ordered Hf₀.₅Zr₀.₂₅Ti₀.₂₅O₂ [C222] was studied in PBE0 (remark: doubtful: it includes the strain energy of another functional's geometry), where its enthalpy of mixing ΔH_mix from the I4̄m2 end members HfTiO₄ and HfZrO₄ equals 5.115 meV per atom.